Calculated properties

Task: estimate the r2SCAN+U result for the (010) MoHgO<sub>4</sub> surface [C2/c].
Answer: surface energy 0.37 J m-2

Task: estimate the DFT-r2SCAN result for Zr<sub>3</sub>MgN<sub>4</sub> [I4/mmm].
Answer: K<sub>0</sub> 242 GPa